Simulation summary

[TPSS] TiZn2 (P6_3/mmc, No. 194), -1% uniaxial strain along [11-20]: computed electronic band gap = 0.00 eV